## InAs (indium arsenide) (space group F-43m, cubic), in uniaxial strain normal to (100), lateral lattice held
PBEsol results
remark: not checked against measurements
theoretical strength σth without Poisson contraction (uniaxial strain, first Cauchy stress peak): 14.3 GPa
critical engineering strain εc at peak tensile stress: 39 %

## glassy Ga2O3, Ga atom (bonded to 5 O; 3.71 Å from the defect) at an O vacancy holding one H (charge -1; as H on metal; the missing O was bonded to 3 Ga; nearest metals Ga at 1.7 Å, Ga at 1.7 Å, Ga at 2.0 Å, Ga at 3.3 Å and Ga at 3.3 Å)
HSE06 on r2SCAN geometries results
remark: such values missed their lab check; a learned potential made the glass; metals trap two of the electrons
⁷¹Ga NMR quadrupolar coupling parameter C_Q: 20.3 MHz

## N,Cl-codoped polar orthorhombic ZrO2 (Pca2_1) with N on 1.56% and Cl on 1.56% of the anion sites, stress-free, Zr32O62NCl cell, uniform polarization reversal through the tetragonal structure
r2SCAN+rVV10 results
transition-state volume per cation: 34.16 Å3
calculated band gap Eg (at the transition state): 4.18 eV

## α-cristobalite SiO2(101) with 4.9 single silanols per nm², loss peak (mostly the O-H stretch of weakly hydrogen-bonded OH bonded to Si; the higher in wavenumber of 2 such) in the infrared difference spectrum (after less before, reacting groups only, field normal to the surface, 20 cm-1 line width) of the step O-H* + Si(nPr)Cl3 → O-Si(nPr)Cl2* + HCl, 1.6 nm² cell
r2SCAN+rVV10 results
remark: such values missed their lab check in r2SCAN+rVV10; the product may have lower forms
ω_harm: 3777 1/cm

## amorphous In-Ga-Zn oxide (In:Ga:Zn = 2:1:3), Zn atom (with a share of the trapped electrons; neighbours O at 2.01, 2.05 and 2.17 Å; nearest metal In at 2.77 Å; 4.71 Å from the defect) at interstitial H (charge -1; as a hydroxyl; nearest metals Zn at 2.2 Å, In at 2.4 Å, In at 2.6 Å, Zn at 2.7 Å and Zn at 2.8 Å)
r²SCAN results
remark: not checked against measurements; a learned potential made the glass; it may ionize in a larger cell; metals trap two of the electrons, and in HSE06 such forms are almost never as stable as charge +1; without the cell's charged background, about 0.2 eV higher per unit of positive charge; with the core hole its sign may differ
initial-state chemical shift of the Zn 1s binding energy from its mean in the defect-free film: 0.44 eV
initial-state chemical shift of the Zn 1s XPS binding energy from the same atom's defect-free value: 0.39 eV

## non-crystalline Ga-Zn oxide of metal composition Ga:Zn = 5:1, O atom (neighbours Ga at 1.82 Å (which has 4 O), Ga at 1.84 Å (5 O), Ga at 2.31 Å (5 O); 3.41 Å from the defect) at an O vacancy holding one H (charge +1; as H on metal; the missing O was bonded to 3 Ga; nearest metals Ga at 1.6 Å, Ga at 1.9 Å, Ga at 2.3 Å, Ga at 3.2 Å and Ga at 3.6 Å)
LAK on r2SCAN geometries results
remark: such values missed their lab check; a learned potential made the glass; includes a lasting rearrangement of the glass
electric quadrupole coupling constant C_Q of the O-17 nucleus: 5.26 MHz
EFG asymmetry parameter η: 0.42

## wurtzite GaN, N_{Ga} center, charge -2, spin 1, about C1 symmetry, nucleus: Ga with 4 N at 1.91 to 1.94 Å, 2.72 Å from the atom with the most spin
HSE06 results
remark: the state is in doubt; the ground state is unsure
nuclear quadrupole coupling constant (NQCC) of gallium-69: 22.9 MHz
EFG asymmetry parameter η: 0.60
atomic spin population (Voronoi partitioning): 0.049 electrons
site-projected net spin of s character (PAW sphere): 0.015 electrons
spin-up minus spin-down p occupation in the atom's PAW sphere: 0.031 electrons
atomic d spin population ρd (PAW sphere): 0.014 electrons

## the reaction CH3CHCHC* → CH3CCHC* + H* on Al/Ru-terminated RuAl(110)
rev-vdW-DF2 results
remark: not checked against measurements
reaction energy with each species adsorbed separately: 0.05 eV

## hydroxylated h-La2O3(0001) with 10.0 OH nm⁻², Al atom (in C3H8AlO2; bonded to 2 O, and to 2 O of the surface) of the adsorbed product of the step O-AlMe(OiPr)* + H2O → O-Al(OH)(OiPr)* + CH4 (earlier: AlMe2(OiPr) monomer binds at O-H and loses Me as CH4), coverage 0.83 per nm²
r2SCAN on r2SCAN+rVV10 geometries results
remark: one of several forms of this termination; the surface is metastable, as it has a lower form; the product may have lower forms
Q_Bader of Al (ground state): 2.47 e

## sulfur vacancy with an added chlorine atom near the interface of amorphous SiO2 deposited on monolayer MoS2, 1.5 Å into the monolayer MoS2 from interface 1
HISS results
remark: one site in one model; a broken-symmetry spin state; not checked against measurements
binding energy of Cl relative to a free Cl atom (positive if bound), charge state -1 before and after binding: 2.48 eV

## alpha-Al2O3, Zn_{Al}–H_{i} pair, charge +1, spin 1/2, about C1 symmetry, nucleus: O with 3 Al at 1.89 to 1.98 Å, with the most spin
r2SCAN on HSE06 geometries results
remark: in a test radical the isotropic part was over 25% off the all-electron value
isotropic hyperfine interaction with the oxygen-17 nucleus: -81.7 MHz
anisotropic ¹⁷O hyperfine coupling constant b (A∥ = a + 2b): -96.8 MHz

## a-HfO2 surface at a coverage of 6.7 OH/nm², band of the O-H stretch of OH bonded to two Hf (one mode per cell) at the reacting site after the step O-H* + MoO2Cl2 → O-MoO2Cl* + HCl, 1.2 nm² cell
rev-vdW-DF2 results
remark: not checked against measurements; one small patch, and a learned potential made the glass; the product may have lower forms
out-of-plane IR intensity per cell: 23 km/mol